Simulation summary

Calculations on *H2O → *OH + *H on CH2CHCH2*-precovered Ru(0001), 2.9 CH2CHCH2* nm⁻² (slab area 1.02 × 10⁻¹⁴ cm² per cell) with harmonic transition-state theory on r2SCAN+rVV10//rev-vdW-DF2 (remark: the same calculation in rev-vdW-DF2 missed its lab check on clean surfaces' barriers; any barrier to entering the layer is left out) yield a log10 of the reaction probability per collision from the gas (300 °C, if the layer doesn't block it) of -1.8.